crystal	space group	system	theory	remark	E_surf [J/m²]
ScSe (scandium monoselenide)	#187	(11-20) surface, 9.0 Å film	DFT-r2SCAN	-	0.80
Sb4SeTe5	Imm2	(100) surface, 8.7 Å film	DFT-r2SCAN	doubtful: it includes the strain energy of another functional's geometry	0.07
Zr4Zn3Al	P4/mmm	(110) surface, 8.6 Å film	DFT-HSE06	doubtful: it includes the strain energy of another functional's geometry	1.74
Pt7Ag5 intermetallic	#10	(100) surface, 5.9 Å film	PET-OMAD-S (machine-learned potential)	-	1.82